DFT results

Compound, Symmetry, Functional, Remark, Result
In3Ru6TaZr2, Cmmm, hybrid DFT (HSE06), -, density of electronic states g(E) within roughly 0.4 eV on either side of the Fermi level 0.306 states/eV per atom
ordered Sn0.375Si0.125Ge0.5, Cm, hybrid DFT (HSE06), -, density of electronic states g(E) within roughly 0.2 eV on either side of the Fermi level 0.037 states/eV per atom
CoGa2Y, Cmcm, DFT (r2SCAN), -, E_form -0.52 eV/atom
ordered Ga0.2Al0.8As0.6Sb0.4, R3m, optPBE-vdW, -, average electron effective mass 0.09 m_0
B11 TiAg, P4/nmm, hybrid DFT (HSE06), doubtful, average Fermi velocity 5.520 10⁵ m/s
Br4Cl2CsLiZr, C2, DFT (r2SCAN), doubtful, average electron effective mass 3.61 m_0
Pd4W, R-3m, DFT (r2SCAN), -, a 2.773 Å; length of lattice vector c 33.90 Å; calculated density 13.45 g/cm³; avg. NN distance rNN 2.745 Å
ordered Hf0.5Zr0.5Mo, P4/mmm, DFT-PBEsol, -, "density of electronic states g(E) within roughly 0.2 eV on either side of the Fermi level 1.599 states/eV per atom; average Fermi velocity 4.125 10⁵ m/s; intraband plasma frequency ωp (isotropic average) 8.025 eV; bare in-plane plasma frequency ωp,ab 7.960 eV; Drude ħω_p (c-axis component) 8.152 eV; orientation-averaged ρλ product 4.244 10⁻¹⁶ Ω m²"